{"formula": "t-HfO2 (101) slab in vacuum (P42/nmc, 5 cation layers)", "case": "indexed on a 3.6 × 3.6 × 5.2 Å cell, with 1 NH3 taken up on each face per 45 Å² cell", "xc": "r2SCAN on r2SCAN+rVV10 geometries", "remark": "not checked against measurements; the bare film is only metastable; it may have no barrier to the lower form; only metastable", "adsorption energy per NH3 relative to the bare film (negative if favorable) [eV]": -1.307}
{"formula": "the reaction CH3CH2O* → CH3CHO* + H* on Ni(111)", "xc": "rev-vdW-DF2", "remark": "not checked against measurements", "energy of reaction with all species adsorbed separately [eV]": 0.22}
{"formula": "As_Si substitutional defect at the metastable tetragonal MoSi2(110)∥α-quartz SiO2(0001) coincidence interface with O-terminated quartz", "case": "one solute atom per 1.59 nm², matched at 9:7 surface cells, rotated by 19°, SiO2 strained by 4.4% and 4%", "xc": "PBEsol", "remark": "not checked against measurements; an idealized interface, with no sites tried inside the SiO2; the partner has distorted; the clean interface may be only metastable", "solute binding energy at the most stable site relative to a substitutional site in bulk MoSi2, negative if bound [eV]": -0.84}
{"formula": "GaF3(01-12) at its sixfold site", "case": "reaction Ga* + 3 F* + 2 SiBr4(g) → Ga vacancy + GaFBr2(g) + 2 SiFBr3(g) at a top Ga atom (originally bonded to 6 F), 2.01 nm² cell", "xc": "HSE06-D3(BJ)//r2SCAN+rVV10", "remark": "r2SCAN+rVV10 missed its lab check on which materials etch", "energy of the overall reaction per atom removed [eV]": 2.07}
{"formula": "a-Ga2O3", "case": "O atom (bonded to 3 Ga; 3.63 Å from the defect) at interstitial H (charge +1; as a hydroxyl; nearest metals Ga at 2.3 Å, Ga at 2.4 Å, Ga at 2.7 Å, Ga at 2.7 Å and Ga at 3.0 Å)", "xc": "r2SCAN", "remark": "such values missed their lab check; a learned potential made the glass", "¹⁷O C_Q [MHz]": 4.90, "asymmetry parameter η of the electric field gradient tensor": 0.41}
{"formula": "bare, unpassivated amorphous Al2O3", "case": "Al atom (bonded to 3 C, and to O of the surface) of intact adsorbed AlMe3, coverage 0.90 per nm²", "xc": "r2SCAN+rVV10", "remark": "one small patch, and a learned potential made the glass; at best metastable, as a reacted form is lower", "shortest Al–C bond length [Å]": 1.95, "largest bond length d(Al–C) [Å]": 2.26, "adsorbate–surface Al–O bond length [Å]": 1.80, "height above the topmost non-hydrogen atom of the adsorbate-free surface [Å]": 1.8}
{"formula": "α-cristobalite SiO2(101) with 4.9 NH2 per nm²", "case": "band of the N-H stretch of weakly hydrogen-bonded NH2 bonded to Hf and Si (the higher in wavenumber of 2 such; one mode per cell) at the reacting site after the step N-H* + Hf(NEtMe)4 → N-Hf(NEtMe)3* + HNEtMe, 1.6 nm² cell", "xc": "PBEsol", "remark": "such values missed their lab check in r2SCAN+rVV10; one of several forms of this termination; the product may have lower forms", "harmonic wavenumber [cm-1]": 3333}
{"formula": "clean (110) surface of InP", "case": "reaction NH3 → NH2* + H* (dissociative adsorption), 1.47 nm² cell", "xc": "ωB97M-V//r2SCAN+rVV10", "remark": "not checked against measurements", "E_ads before reaction (negative = bound) [eV]": -1.26, "reaction energy ΔE, separated reactants → product [eV]": 0.59, "E(product, best site found) − E(separated reactants) [eV]": -0.19}
{"formula": "tetragonal barium titanate", "sg": "No. 99", "case": "Cd replacing Ti", "xc": "HSE06", "remark": "the perfect host is probably unstable at 0 K; a further charge may be stable", "highest thermodynamically stable charge state [e]": 0.00, "lowest stable charge state [e]": -2}
{"formula": "gallium arsenide (GaAs)", "case": "Mg replacing Ga next to O replacing As, charge -2, atom: Mg with 1 O at 1.99 Å, 3 As at 2.69 to 2.74 Å and 1 Ga at 2.87 Å, part of the defect", "xc": "r2SCAN ΔSCF", "remark": "such values missed their lab check, which had only other elements; one k-point can split like atoms by about 0.3 eV; the frozen core may make Mg's shifts 10 to 20% too large", "Mg 2p core-level binding energy shift relative to substitutional Mg on the Ga site in charge state -1 [eV]": 0.39, "initial-state contribution to the Mg 2p core-level shift relative to substitutional Mg on the Ga site in charge state -1 [eV]": 0.26, "final-state contribution to the Mg 2p core-level shift relative to Mg on the Ga site in charge state -1 [eV]": 0.13}
{"formula": "amorphous ternary oxide containing gallium and zinc in a mole ratio of 1 to 2", "case": "O atom (bonded to 4 Zn; 2.73 Å from the defect) at an O vacancy holding two H (charge +2; as one H on metal and a hydroxyl; the missing O was bonded to 4 Zn; nearest metals Zn at 1.8 Å, Zn at 1.9 Å, Zn at 2.1 Å, Zn at 2.4 Å and Zn at 3.4 Å)", "xc": "LAK on r2SCAN geometries", "remark": "such values missed their lab check; a learned potential made the glass", "¹⁷O C_Q [MHz]": 3.36}
{"formula": "wurtzite GaN", "sg": "P63mc", "case": "Fe on Ga's site next to S on N's site, charge +1, spin 5/2, about C3v symmetry, nucleus: Ga with 4 N at 1.93 to 1.96 Å, 2.92 Å from the atom with the most spin, mean of 3 alike", "xc": "r2SCAN on HSE06 geometries", "remark": "the sign means little, as η is near 1", "⁶⁹Ga quadrupole coupling constant [MHz]": -9.89}
{"formula": "F⁻ attack on a Ge(OH)3-OGe(OH)3 cluster representing GeO2 with Ge–O bond rupture in aqueous medium", "case": "4 further explicit waters, etchant at 1 mol/L, associative path", "xc": "r2SCAN-D4/SMD//B3LYP-D4", "remark": "this method missed its lab check", "ΔG‡ at 25 °C (maximum rise in G from the reactants or any prior minimum) [kJ mol⁻¹]": 49.3, "base-10 logarithm of the per-bond Eyring rate in s⁻¹ at 25 °C and an etchant concentration of 1 mol L⁻¹": 4.2}
{"formula": "amorphous ternary oxide containing indium and gallium in a mole ratio of 3 to 1", "case": "In atom (bonded to 4 O; to 5 O without the defect; 2.33 Å from the defect) at an O vacancy (charge +2; the missing O was bonded to 3 In and 1 Ga; nearest metals Ga at 2.0 Å, In at 2.3 Å, In at 2.7 Å, In at 2.8 Å and In at 3.1 Å)", "xc": "r2SCAN", "remark": "not checked against measurements; a learned potential made the glass; without the cell's charged background, about 0.2 eV higher per unit of positive charge; with the core hole its sign may differ", "In 1s binding energy shift in the initial-state approximation, relative to the In mean in the pristine film [eV]": 0.46, "initial-state indium 1s core-electron binding energy minus that of the same atom without the defect [eV]": 0.33}
{"formula": "tetragonal strontium titanate", "sg": "No. 140", "case": "vanadium replacing Ti, charge -1, spin 1, about C1 symmetry, nucleus: Ti with 6 O at 1.85 to 2.04 Å, 3.87 Å from the atom with the most spin", "xc": "PBEsol on HSE06 geometries", "remark": "not checked against measurements; some of the distortion may be the host's own", "⁴⁷Ti QCC [MHz]": -15.7}
{"formula": "an extra Ca atom in amorphous La2Si2O7", "case": "mean over cells' lowest sites", "xc": "HSE06 on r2SCAN geometries", "remark": "not checked against measurements; a learned potential made the glass; a charge between them is left out, as it didn't stay on the guest", "charge-state transition level (2+/0) referenced to the VBM [eV]": 4.75}